Simulation summary

Task: estimate the DFT (r2SCAN) result for Rh2Zn11 in I-43m.
Answer: avg. Bader charge (Rh) -0.86 e and avg. Bader charge (Zn) 0.16 e

Q: What does DFT (r2SCAN) give for ZnCo3Mn in Cmcm?
A: The volume is 11.7 Å³/atom.

Q: What does DFT (r2SCAN) give for RuNi4Mo in C2/m?
A: The Mo 4d orbital occupancy per atom is 5.3, the centre of gravity of the occupied Mo 4d states with respect to the Fermi energy is -3.53 eV, the Ni 3d orbital occupancy per atom is 8.8, the centre of gravity of the occupied Ni 3d states with respect to the Fermi energy is -2.29 eV, the Ru 4d orbital occupancy per atom is 7.3 and the centre of gravity of the occupied Ru 4d states with respect to the Fermi energy is -3.38 eV.

Q: What does hybrid DFT (HSE06) give for NaTmBr4 in P2/m (remark: 4f levels left out)?
A: The calculated Eg is 4.54 eV.

Q: What does r2SCAN+rVV10 give for GdFrPo2 in R-3m?
A: The mh (∥ ab) is 0.39 m0 and the mh* (∥ c) is 3.1 m0.

Task: estimate the DFT (r2SCAN) result for CaGeSiO5 in C2/c.
Answer: rate of change of the band gap with pressure 71.2 meV/GPa, calculated change in band gap per unit volumetric strain -10.8 eV, calculated dE_g^dir/d ln V -10.2 eV and bulk modulus 152 GPa

Task: estimate the DFT (r2SCAN) result for InPd6Mg in I4mm.
Answer: DOS(EF) 0.76 per eV per atom

Q: What does r2SCAN+U give for CuPr2BaO5 in P4/mbm?
A: The formation energy from the elements is -2.90 eV per atom.

Q: What does DFT (r2SCAN) give for Zn2PdMg in Pmmn?
A: The avg. Bader charge (Mg) is 1.59 e, the avg. Bader charge (Pd) is -1.23 e and the avg. Bader charge (Zn) is -0.18 e.

Task: estimate the DFT (r2SCAN) result for ZnPt3Y2 in P63/mmc.
Answer: Y 4d orbital occupancy per atom 2.2, centre of gravity of the occupied Y 4d states with respect to the Fermi energy -2.99 eV, Pt 5d orbital occupancy per atom 9.0, centre of gravity of the occupied Pt 5d states with respect to the Fermi energy -3.76 eV, Zn 3d orbital occupancy per atom 10 and centre of gravity of the occupied Zn 3d states with respect to the Fermi energy -7.51 eV

Task: estimate the DFT (r2SCAN) result for NbHfSi2 in Pmc21.
Answer: ε″ (interband, 0.5 eV) 81, ε″ (interband, 0.75 eV) 40, ε″ (interband, 1 eV) 24, ε″ (interband, 1.25 eV) 25, ε″ (interband, 1.5 eV) 26 and ε″ (interband, 2 eV) 18

Task: estimate the DFT (r2SCAN) result for Zn8Pd3Sr3 in Immm.
Answer: calculated Eg 0.00 eV

Task: estimate the DFT (r2SCAN) result for YRbSiO4 in P21/m.
Answer: ΔE_hull 29 meV atom⁻¹, crystal binding energy relative to isolated atoms 6.12 eV per atom and density ρ 3.93 g/cm³

Q: What does r2SCAN+U give for LaCu3Ni4O12 in Im-3?
A: The magnetization is 0.24 T and the P(EF) is 100 %.

Q: What does DFT (r2SCAN) give for Au5As3 in Amm2?
A: The Au 5d orbital occupancy per atom is 9.6, the centre of gravity of the occupied Au 5d states with respect to the Fermi energy is -4.41 eV, the As 4s orbital occupancy per atom is 1.8, the centre of gravity of the occupied As 4s states with respect to the Fermi energy is -11.03 eV, the As 4p orbital occupancy per atom is 3.4 and the centre of gravity of the occupied As 4p states with respect to the Fermi energy is -3.93 eV.

Task: estimate the r2SCAN+rVV10 result for C14H20CoN10O8 in P-1.
Answer: magnetic moment on the cobalt atom 2.60 Bohr magnetons

Task: estimate the DFT (r2SCAN) result for TaGa in Cmcm.
Answer: bare Drude plasma energy 3.41 eV, smallest eigenvalue of the unscreened plasma frequency tensor 3.07 eV, lowest plasmon frequency 18.95 eV, solar absorptance at zero transmittance 45 %, light transmittance τv of a 10 nm layer 23 % and spectral width of the hyperbolic regime 0.00 eV

Q: What does DFT (r2SCAN) give for Ru5VTa2 in Pbam?
A: The Ta 5d orbital occupancy per atom is 3.8, the centre of gravity of the occupied Ta 5d states with respect to the Fermi energy is -3.34 eV, the V 3d orbital occupancy per atom is 3.7, the centre of gravity of the occupied V 3d states with respect to the Fermi energy is -2.65 eV, the Ru 4d orbital occupancy per atom is 7.3 and the centre of gravity of the occupied Ru 4d states with respect to the Fermi energy is -2.95 eV.

Q: What does r2SCAN+rVV10 give for ScMgNaBr6 in P-31c?
A: The density of states effective mass for electrons is 20 m0, the effective density of states in the conduction band at 300 K is 2.2e+21 cm⁻³, the energy of the next conduction band above the lowest one is 0.00 eV, the hole effective mass mp* is 2.5 m0, the m*_DOS,h is 7.1 m0 and the NV (300 K) is 4.7e+20 cm⁻³.

Task: estimate the DFT (r2SCAN) result for Pd2CeP2 in I4/mmm.
Answer: Fermi-level DOS projected onto Ce 5d orbitals (per eV per Ce atom) 0.30, Fermi-level DOS projected onto Ce 4f orbitals (per eV per Ce atom) 0.57, Fermi-level DOS projected onto Pd 4d orbitals (per eV per Pd atom) 0.16 and Fermi-level DOS projected onto P 3p orbitals (per eV per P atom) 0.18

Task: estimate the DFT (r2SCAN) result for Ca5InGa2 in I4/mcm.
Answer: ε1 at 633 nm -4.1 and imaginary part of the dielectric function at 633 nm 18

Q: What does DFT (r2SCAN) give for ZnPtMg2 in I-4m2?
A: The bare Drude plasma energy is 6.36 eV, the smallest eigenvalue of the unscreened plasma frequency tensor is 5.32 eV, the lowest plasmon frequency is 14.37 eV, the negative of the ratio of the real to the imaginary part of the permittivity at 633 nm is 0.27, the solar absorptance at zero transmittance is 35 % and the light transmittance τv of a 10 nm layer is 21 %.

Task: estimate the r2SCAN+rVV10 result for ZnAuCs2O in P21/m.
Answer: formation energy from the elements -0.85 eV per atom

Task: estimate the r2SCAN+rVV10 result for PuCu2CsCl8 in P-3m1.
Answer: NN Cu–Cl separation 2.14 Å, NN Pu–Cl separation 2.60 Å and NN Cs–Cl separation 3.55 Å

Task: estimate the r2SCAN+rVV10 result for C6H6O7 in P212121.
Answer: electron effective mass me* along the c direction 6.0 m0, electron effective mass along the b axis 6.3 m0 and electron effective mass along a 23 m0

Task: estimate the DFT (r2SCAN) result for Au2SrS4 in I41/a.
Answer: density of states effective mass for electrons 1.2 m0, effective density of states in the conduction band at 300 K 3.2e+19 cm⁻³, energy of the next conduction band above the lowest one 0.75 eV, hole effective mass mp* 2.3 m0, m*_DOS,h 4.9 m0 and NV (300 K) 2.7e+20 cm⁻³

Task: estimate the r2SCAN+rVV10 result for Ca3As2 in R-3c.
Answer: calculated Eg 1.69 eV

Q: What does DFT (r2SCAN) give for FrK2YbP2O8 in P-3m1?
A: The magnetic moment on the ytterbium atom is 0.93 Bohr magnetons.

Task: estimate the r2SCAN+U+rVV10 result for FeIBr in P-1.
Answer: mean Bader atomic volume of iron 14.8 Å³, mean Bader atomic volume of iodine 46.6 Å³ and mean Bader atomic volume of bromine 37.9 Å³

Q: What does DFT (r2SCAN) give for Pd6Ca2As2P3 in I4/mmm?
A: The reflectance at 450 nm is 38 %, the reflectance at 550 nm is 44 %, the reflectance at 633 nm is 44 % and the reflectance at 650 nm is 44 %.

Task: estimate the DFT (r2SCAN) result for Mo2NiIr in Pmm2.
Answer: magnetic moment per atom 0.03 Bohr magnetons per atom

Task: estimate the DFT (r2SCAN) result for Pd3RhV2 in Pmm2.
Answer: avg. Bader charge (V) 1.17 e, avg. Bader charge (Rh) -0.63 e and avg. Bader charge (Pd) -0.57 e